TiCu3Al2 (P4/mmm, no. 123) | DFT (r2SCAN) | volume: 13.3 Å³/atom